HSE06 hybrid DFT run on near-interface Ge vacancy in GeO2/Ge(001), 3.5 Å deep on the Ge side of interface 1, 4 Ge bonds at the site (remark: one site in one model; this method missed its lab check) finished: isotropic Ge-73 hyperfine coupling of the atom with the most spin (charge state -1) = -192.5 MHz